| Formula | Symmetry | Method | Result |
|---|---|---|---|
| Am1 Cl6 Na3 | R3, no. 146 | r²SCAN+rVV10 | magnitude of m_s(Am) with SOC 5.55 μB; total spin moment (SOC included) 5.84 μB per formula unit |
| Ag8 In2 Sc1 | C2/m, no. 12 | r2SCAN | reflectivity (450 nm) 69 %; reflectivity (550 nm) 70 %; reflectivity (633 nm) 70 %; reflectivity (650 nm) 70 % |
| Ga1 Mg1 Zn11 | C2/m, no. 12 | r2SCAN | DOS at the Fermi level 0.24 per eV per atom |
| Hf1 Pt7 Si2 | I4/mmm, no. 139 | r2SCAN | average imaginary part of the interband relative permittivity (800–2500 nm) 23 |